orthorhombic WTiMo2S8 (space group Imm2) (+2.4% uniaxial strain along [001], other dimensions held) was studied in r2SCAN+D3(BJ), where its mean distance to the nearest neighbour equals 2.405 Å, its shortest distance from Mo to its first shell of neighbours equals 2.409 Å and its longest distance from Mo to its first shell of neighbours equals 2.435 Å.
inverse spinel Fe3O4 (+1.5% shear strain between [110] and [001]) was studied in DFT-r2SCAN (remark: doubtful: the cells may differ in a second way, such as a distortion that only some of them made, so their differences needn't come from the stated change), where its mean distance to the nearest neighbour equals 1.923 Å, its shortest distance from O to its first shell of neighbours equals 1.872 Å and its longest distance from O to its first shell of neighbours equals 2.059 Å.
Within DFT-r2SCAN, orthorhombic Mo3CAs (space group Cmcm) (+1.5% biaxial strain in the (001) plane, other dimensions held) is found to have a mean distance to the nearest neighbour of 2.206 Å, a shortest distance from Mo to its first shell of neighbours of 2.062 Å and a longest distance from Mo to its first shell of neighbours of 2.140 Å.
trigonal NaSrSbCl6 (space group P312) (on the lattice of NaCaSbCl6) was studied in DFT-PBEsol, where its mean distance to the nearest neighbour equals 2.679 Å and its mean distance from the Sr site to its 6 nearest neighbours equals 2.827 Å.
A sheet of Bi2O2ClBr (-2% biaxial strain in its plane) was studied in DFT-r2SCAN, where its mean distance to the nearest neighbour equals 2.571 Å, its height between the outermost atoms equals 5.655 Å, its shortest distance from Bi to its first shell of neighbours equals 2.303 Å and its longest distance from Bi to its first shell of neighbours equals 2.304 Å.
Within DFT-HSE06, monoclinic In8AlGaP6Sb4 (space group C2) (+1.5% shear strain between [100] and [010]) is found to have a mean distance to the nearest neighbour of 2.596 Å, a shortest distance from Sb to its first shell of neighbours of 2.630 Å and a longest distance from Sb to its first shell of neighbours of 2.778 Å.
tetragonal Sr2FeIr4Ge3 (space group P-4m2) (+1.5% uniaxial strain along [110], other dimensions held) was studied in DFT-PBEsol, where its mean distance to the nearest neighbour equals 2.637 Å, its shortest distance from Fe to its first shell of neighbours equals 2.489 Å and its longest distance from Fe to its first shell of neighbours equals 2.489 Å.
Within DFT-r2SCAN, trigonal TaW4MoC6 (space group P3m1) (on the lattice of TaW4MoN6) is found to have a mean distance to the nearest neighbour of 2.010 Å and a mean distance from the C site to its 4 nearest neighbours of 2.048 Å.
Within DFT-r2SCAN, w-InN (+1.12% shear strain between [1-100] and [11-20]) is found to have a mean distance to the nearest neighbour of 2.160 Å, a shortest distance from In to its first shell of neighbours of 2.160 Å and a longest distance from In to its first shell of neighbours of 2.171 Å.
CF4 phase II (at 2 GPa) was studied in HSE06+D3, where its mean distance to the nearest neighbour equals 1.324 Å, its shortest distance from F to its first shell of neighbours equals 1.323 Å and its longest distance from F to its first shell of neighbours equals 1.324 Å.
HfZrTiSe6 (space group P312) (+1.5% biaxial strain in the (0001) plane, other dimensions held) was studied in HSE06+D3, where its mean distance to the nearest neighbour equals 2.600 Å, its shortest distance from Zr to its first shell of neighbours equals 2.684 Å and its longest distance from Zr to its first shell of neighbours equals 2.684 Å.
TiNi7 (space group P-6m2) (on the lattice of VNi7) was studied in DFT-PBEsol, where its mean distance to the nearest neighbour equals 2.434 Å and its mean distance from the Ti site to its 12 nearest neighbours equals 2.473 Å.
orthorhombic Au2Cu (space group Cmcm) (+2% biaxial strain in the (001) plane, other dimensions held) was studied in DFT-r2SCAN, where its mean distance to the nearest neighbour equals 2.732 Å, its shortest distance from Au to its first shell of neighbours equals 2.724 Å and its longest distance from Au to its first shell of neighbours equals 3.059 Å.
Ti5Mo3C2N2 (space group C2) (+6.75% shear strain between [100] and [010]) was studied in DFT-r2SCAN, where its mean distance to the nearest neighbour equals 2.063 Å, its shortest distance from N to its first shell of neighbours equals 2.029 Å and its longest distance from N to its first shell of neighbours equals 2.186 Å.
Within DFT-r2SCAN, MnP-type PdSi (space group Pnma) (+2.25% uniaxial strain along [010], other dimensions held) is found to have a mean distance to the nearest neighbour of 2.441 Å, a shortest distance from Pd to its first shell of neighbours of 2.441 Å and a longest distance from Pd to its first shell of neighbours of 2.943 Å.
Within r2SCAN+D3(BJ), orthorhombic TiSe5 (space group Cmcm) (+2.4% biaxial strain in the (010) plane, other dimensions held) is found to have a mean distance to the nearest neighbour of 2.500 Å, a shortest distance from Ti to its first shell of neighbours of 2.629 Å and a longest distance from Ti to its first shell of neighbours of 2.700 Å.
Within HSE06+D3, TiS3 (space group P21/m) (+1.5% shear strain between [010] and [001]) is found to have a mean distance to the nearest neighbour of 2.225 Å, a shortest distance from S to its first shell of neighbours of 2.013 Å and a longest distance from S to its first shell of neighbours of 2.632 Å.
tetragonal Ca4ZnO5 (space group I4) (+1.5% biaxial strain in the (001) plane, other dimensions held) was studied in DFT-HSE06, where its mean distance to the nearest neighbour equals 2.274 Å, its shortest distance from Zn to its first shell of neighbours equals 2.054 Å and its longest distance from Zn to its first shell of neighbours equals 2.295 Å.
Cs2YScSe4 (space group P-3m1) (+3.6% biaxial strain in the (11-20) plane, other dimensions held) was studied in DFT-HSE06, where its mean distance to the nearest neighbour equals 3.059 Å, its shortest distance from Sc to its first shell of neighbours equals 2.806 Å and its longest distance from Sc to its first shell of neighbours equals 2.865 Å.
Within DFT-r2SCAN, tetragonal Y4Ir3Au (space group P4/mmm) (+3% uniaxial strain along [100], other dimensions held) is found to have a mean distance to the nearest neighbour of 2.995 Å, a shortest distance from Y to its first shell of neighbours of 2.961 Å and a longest distance from Y to its first shell of neighbours of 3.499 Å.
Within DFT-r2SCAN, rhombohedral InGaPSb (space group R3m) (+3% uniaxial strain along [11-20], other dimensions held) is found to have a mean distance to the nearest neighbour of 2.567 Å, a shortest distance from Sb to its first shell of neighbours of 2.669 Å and a longest distance from Sb to its first shell of neighbours of 2.808 Å.
Within DFT-HSE06, rhombohedral Cd5Zn2Se7 (space group R3m) (+1.5% biaxial strain in the (0001) plane, other dimensions held) is found to have a mean distance to the nearest neighbour of 2.598 Å, a shortest distance from Se to its first shell of neighbours of 2.476 Å and a longest distance from Se to its first shell of neighbours of 2.677 Å.
rhombohedral KIrSe2 (space group R-3m) (on the lattice of KIrS2) was studied in DFT-HSE06, where its mean distance to the nearest neighbour equals 2.601 Å and its mean distance from the Se site to its 3 nearest neighbours equals 2.458 Å.
tetragonal Nb2Co2In (space group P4/mbm) (+3% uniaxial strain along [100], other dimensions held) was studied in DFT-r2SCAN, where its mean distance to the nearest neighbour equals 2.604 Å, its shortest distance from Nb to its first shell of neighbours equals 2.584 Å and its longest distance from Nb to its first shell of neighbours equals 2.635 Å.
monoclinic VNbO4 (space group P21/m) (+4.5% shear strain between [001] and [100]) was studied in DFT-PBEsol, where its mean distance to the nearest neighbour equals 1.858 Å, its shortest distance from Nb to its first shell of neighbours equals 1.813 Å and its longest distance from Nb to its first shell of neighbours equals 2.077 Å.
CrRuIr2 (space group P4/mmm) (on the lattice of NbRuIr2) was studied in DFT-r2SCAN (remark: doubtful), where its mean distance to the nearest neighbour equals 2.747 Å and its mean distance from the Cr site to its 12 nearest neighbours equals 2.753 Å.
cubic TaNi3 (space group Pm-3m) (on the lattice of TaRh3) was studied in DFT-r2SCAN, where its mean distance to the nearest neighbour equals 2.736 Å and its mean distance from the Ni site to its 12 nearest neighbours equals 2.736 Å.
VSn2PtS8 (space group P-3m1) (on the lattice of VSn2PtSe8) was studied in r2SCAN+rVV10, where its mean distance to the nearest neighbour equals 2.524 Å and its mean distance from the S site to its 3 nearest neighbours equals 2.524 Å.
Y2PdAu3Ga4 (space group P-4m2) (on the lattice of Y2PdCu3Ga4) was studied in DFT-r2SCAN, where its mean distance to the nearest neighbour equals 2.555 Å and its mean distance from the Au site to its first shell of neighbours equals 2.463 Å.
Within r2SCAN+rVV10, orthorhombic BN (space group Fmm2) (+4.5% shear strain between [100] and [010]) is found to have a mean distance to the nearest neighbour of 1.444 Å, a shortest distance from B to its first shell of neighbours of 1.444 Å and a longest distance from B to its first shell of neighbours of 1.445 Å.
tetragonal ordered Nb3Mo0.25W0.75 (space group I4/mmm) (+1% biaxial strain in the (001) plane, other dimensions held) was studied in DFT-r2SCAN, where its mean distance to the nearest neighbour equals 2.838 Å, its shortest distance from Mo to its first shell of neighbours equals 2.838 Å and its longest distance from Mo to its first shell of neighbours equals 2.838 Å.
monoclinic MoCo2NiSi5 (space group Cm) (+1% uniaxial strain along [001], other dimensions held) was studied in DFT-r2SCAN, where its mean distance to the nearest neighbour equals 2.322 Å, its shortest distance from Ni to its first shell of neighbours equals 2.314 Å and its longest distance from Ni to its first shell of neighbours equals 2.415 Å.